First-principles data

Calculations on W2IrRh5 (Amm2) with HSE12s yield a calculated energy band gap of 0.00 eV.
With GGA-PBEsol, we obtain for the (110) surface of TaNbWSi6 (Fmm2) (8.0 Å film) a density of states within about 0.2 eV of the Fermi energy of 0.446 states/eV per atom.
Calculations on a neutral Ru vacancy (V_Ru) in Sr3Ru4Sn4 (I-42m) (supercell size: 33 atoms, reference: pure elements) with GGA-PBEsol yield a formation enthalpy of 0.81 eV.
With GGA-PBEsol, we obtain for CoRuNi4Cu6 (Cm) a volume per atom of 11.1 Å^3/atom.
Calculations on a (110) slab of Sc2HfGa (P4/mmm) (9.0 Å thick) with r²SCAN yield a surface energy of 1.38 J/m2.
With r²SCAN, we obtain for a Te-on-Br substitution (Te_Br) in FrMnBr3 (P63/mmc) (sublattice concentration 1/18) (remark: not the ground state) a lattice constant a of 7.787 Å, a length of lattice vector c of 6.576 Å, an avg. dopant–NN distance (2 neighbors) of 2.719 Å and a relative variation of the volume per atom of 0.614 %.
Calculations on a (101) slab of Zr4AuGe (P4/mcc) (8.4 Å thick) with HSE yield an E_vac − EF of 3.62 eV.
With HSE, we obtain for Te substituting for S (5-fold site) in CsLiMgS2 (C2/m) (1 in 12) (remark: doubtful: it includes the strain energy of another functional's geometry) an energy of substitution of 1.33 eV.